## Sr2La2O5 (space group Cmcm), (130) face
r²SCAN results
remark: with the H2O split
adsorption energy (E_ads) of H2O: -1.92 eV